First-principles data

Within WC, TiNbAlC (P-3m1) (P-3m1 order with 17% unlike pairs) (remark: doubtful: it includes the strain energy of another functional's geometry) is found to have a configurational energy relative to the ordered P-3m1 structure containing 0% unlike pairs of -9.026 meV per atom.